{"compound": "baddeleyite (zirconia)", "system": "pair made of a titanium substitutional on zirconium and the oxygen self-interstitial, charge -1, spin 1/2, about C1 symmetry, nucleus: Zr with 8 O at 2.07 to 2.35 Å, 2.13 Å from the atom with the most spin", "method": "DD-PBE0 on HSE06 geometries", "remark": "this charge is never the stable one; the isotropic part is numerically unsure by about 3 MHz; the isotropic part lacks core polarization", "⁹¹Zr isotropic hyperfine coupling constant [MHz]": 14.6}
{"compound": "ordered Hf₀.₅Zr₀.₅O₂", "space_group": "Pc, No. 7", "system": "pair made of a lanthanum substitutional on zirconium and a tantalum substitutional on hafnium, polar orthorhombic phase, Hf and Zr in alternate (001) planes, charge -1, spin 1/2, about C1 symmetry, nucleus: Zr with 7 O at 2.04 to 2.26 Å, 3.45 Å from the atom with the most spin", "method": "DD-PBE0 on HSE06 geometries", "remark": "hardly checked against measurements for such a metal; the isotropic part is numerically unsure by about 3 MHz; the isotropic part lacks core polarization", "⁹¹Zr isotropic hyperfine coupling constant [MHz]": -6.86}